HSE06 + spin-orbit coupling gives conduction-band electrons in In2 Si1 Te6 (space group C2/c) a thermoelectric power at 600 K and a carrier density of 1e+18 cm⁻³ of -625 uV/K, a thermoelectric power at 600 K and a carrier density of 1e+19 cm⁻³ of -427 uV/K, a thermoelectric power at 600 K and a carrier density of 1e+20 cm⁻³ of -232 uV/K and a thermoelectric power at 600 K and a carrier density of 1e+21 cm⁻³ of -63 uV/K. HSE06 + spin-orbit coupling gives hole carriers in zinc blende GeSi a thermoelectric power at 600 K and a carrier density of 1e+18 cm⁻³ of 548 uV/K, a thermoelectric power at 600 K and a carrier density of 1e+19 cm⁻³ of 353 uV/K, a thermoelectric power at 600 K and a carrier density of 1e+20 cm⁻³ of 180 uV/K and a thermoelectric power at 600 K and a carrier density of 1e+21 cm⁻³ of 62 uV/K. r2SCAN + spin-orbit coupling gives conduction-band electrons in B2 F2 O3 Pb1 (space group P31m) a thermoelectric power at 600 K and a carrier density of 1e+18 cm⁻³ of -773 uV/K, a thermoelectric power at 600 K and a carrier density of 1e+19 cm⁻³ of -574 uV/K, a thermoelectric power at 600 K and a carrier density of 1e+20 cm⁻³ of -377 uV/K and a thermoelectric power at 600 K and a carrier density of 1e+21 cm⁻³ of -188 uV/K. r2SCAN + spin-orbit coupling gives conduction-band electrons in Bi1 Rh1 S1 (space group P2₁3) (remark: The undoped crystal's own electrons and holes change the coefficient by 10 μV/K or more up to 10¹⁹ per cm³ at 600 K and up to 10²⁰ at 900 K, and the second set's often at heavier doping and lower temperature too. Those values, of which some even have their sign reversed, hang on the gap, and on giving electrons and holes the same relaxation time. r2SCAN usually makes a gap too narrow. HSE06 gives these bands a gap of 0.74 eV) a thermoelectric power at 600 K and a carrier density of 1e+18 cm⁻³ of 116 uV/K, a thermoelectric power at 600 K and a carrier density of 1e+19 cm⁻³ of -344 uV/K, a thermoelectric power at 600 K and a carrier density of 1e+20 cm⁻³ of -352 uV/K and a thermoelectric power at 600 K and a carrier density of 1e+21 cm⁻³ of -168 uV/K. HSE06 + spin-orbit coupling predicts that holes in Ca2Nb2O7 (space group Cmc21) has a thermoelectric power at 600 K and a carrier density of 1e+18 cm⁻³ of 743 uV/K, a thermoelectric power at 600 K and a carrier density of 1e+19 cm⁻³ of 544 uV/K, a thermoelectric power at 600 K and a carrier density of 1e+20 cm⁻³ of 346 uV/K and a thermoelectric power at 600 K and a carrier density of 1e+21 cm⁻³ of 153 uV/K. r2SCAN + spin-orbit coupling predicts that hole carriers in Al1 C1 Y1 (space group Cmcm) (remark: The undoped crystal's own electrons and holes change the coefficient by 10 μV/K or more up to 10²¹ per cm³ at 300 K, up to 10²¹ at 600 K and up to 10²¹ at 900 K, and the second set's often at heavier doping and lower temperature too. Those values, of which some even have their sign reversed, hang on the overlap, and on giving electrons and holes the same relaxation time. r2SCAN can close a real gap. HSE06 gives these bands no gap) has a thermoelectric power at 600 K and a carrier density of 1e+18 cm⁻³ of -15 uV/K, a thermoelectric power at 600 K and a carrier density of 1e+19 cm⁻³ of -15 uV/K, a thermoelectric power at 600 K and a carrier density of 1e+20 cm⁻³ of -15 uV/K and a thermoelectric power at 600 K and a carrier density of 1e+21 cm⁻³ of -3 uV/K. HSE06 + spin-orbit coupling predicts that hole carriers in Ag1 In1 Te2 (space group P-4m2) has a thermoelectric power at 600 K and a carrier density of 1e+18 cm⁻³ of 488 uV/K, a thermoelectric power at 600 K and a carrier density of 1e+19 cm⁻³ of 332 uV/K, a thermoelectric power at 600 K and a carrier density of 1e+20 cm⁻³ of 165 uV/K and a thermoelectric power at 600 K and a carrier density of 1e+21 cm⁻³ of 63 uV/K. r2SCAN + spin-orbit coupling predicts that hole carriers in Cd2 Mg1 Se3 (space group Imm2) has a thermoelectric power at 600 K and a carrier density of 1e+18 cm⁻³ of 646 uV/K, a thermoelectric power at 600 K and a carrier density of 1e+19 cm⁻³ of 449 uV/K, a thermoelectric power at 600 K and a carrier density of 1e+20 cm⁻³ of 259 uV/K and a thermoelectric power at 600 K and a carrier density of 1e+21 cm⁻³ of 108 uV/K. HSE06 + spin-orbit coupling predicts that conduction-band electrons in Cd1 Ga1 S1 Sb1 (space group R3m) has a thermoelectric power at 600 K and a carrier density of 1e+18 cm⁻³ of -336 uV/K, a thermoelectric power at 600 K and a carrier density of 1e+19 cm⁻³ of -160 uV/K and a thermoelectric power at 600 K and a carrier density of 1e+20 cm⁻³ of -54 uV/K. r2SCAN + spin-orbit coupling predicts that conduction-band electrons in O7 P2 Rb2 Sr1 (space group C2/c) has a thermoelectric power at 600 K and a carrier density of 1e+18 cm⁻³ of -492 uV/K, a thermoelectric power at 600 K and a carrier density of 1e+19 cm⁻³ of -297 uV/K and a thermoelectric power at 600 K and a carrier density of 1e+20 cm⁻³ of -122 uV/K. r2SCAN + spin-orbit coupling gives hole carriers in γ-Bi₂MoO₆ a thermoelectric power at 600 K and a carrier density of 1e+18 cm⁻³ of 722 uV/K, a thermoelectric power at 600 K and a carrier density of 1e+19 cm⁻³ of 524 uV/K, a thermoelectric power at 600 K and a carrier density of 1e+20 cm⁻³ of 328 uV/K and a thermoelectric power at 600 K and a carrier density of 1e+21 cm⁻³ of 146 uV/K. HSE06 + spin-orbit coupling predicts that conduction-band electrons in Cr1 N3 Sr2 (space group P-1) has a thermoelectric power at 600 K and a carrier density of 1e+18 cm⁻³ of -670 uV/K, a thermoelectric power at 600 K and a carrier density of 1e+19 cm⁻³ of -472 uV/K, a thermoelectric power at 600 K and a carrier density of 1e+20 cm⁻³ of -278 uV/K and a thermoelectric power at 600 K and a carrier density of 1e+21 cm⁻³ of -107 uV/K. r2SCAN + spin-orbit coupling predicts that conduction-band electrons in AgC₃N₂H₆S (space group P-1) has a thermoelectric power at 600 K and a carrier density of 1e+18 cm⁻³ of -619 uV/K, a thermoelectric power at 600 K and a carrier density of 1e+19 cm⁻³ of -421 uV/K, a thermoelectric power at 600 K and a carrier density of 1e+20 cm⁻³ of -228 uV/K and a thermoelectric power at 600 K and a carrier density of 1e+21 cm⁻³ of -70 uV/K. HSE06 + spin-orbit coupling predicts that holes in LaAg(CO3)2 (space group C2/c) (remark: The holes are so heavy that they may hop rather than move in bands, which the calculation assumes) has a thermoelectric power at 600 K and a carrier density of 1e+18 cm⁻³ of 828 uV/K, a thermoelectric power at 600 K and a carrier density of 1e+19 cm⁻³ of 630 uV/K, a thermoelectric power at 600 K and a carrier density of 1e+20 cm⁻³ of 431 uV/K and a thermoelectric power at 600 K and a carrier density of 1e+21 cm⁻³ of 228 uV/K. HSE06 + spin-orbit coupling predicts that conduction-band electrons in Ag1 F7 Y2 (space group R-3m) has a thermoelectric power at 600 K and a carrier density of 1e+18 cm⁻³ of -568 uV/K, a thermoelectric power at 600 K and a carrier density of 1e+19 cm⁻³ of -371 uV/K, a thermoelectric power at 600 K and a carrier density of 1e+20 cm⁻³ of -182 uV/K and a thermoelectric power at 600 K and a carrier density of 1e+21 cm⁻³ of -37 uV/K. HSE06 + spin-orbit coupling predicts that electrons in Cs3ZnH5 (space group I4/mcm) has a thermoelectric power at 600 K and a carrier density of 1e+18 cm⁻³ of -655 uV/K, a thermoelectric power at 600 K and a carrier density of 1e+19 cm⁻³ of -457 uV/K, a thermoelectric power at 600 K and a carrier density of 1e+20 cm⁻³ of -262 uV/K and a thermoelectric power at 600 K and a carrier density of 1e+21 cm⁻³ of -98 uV/K.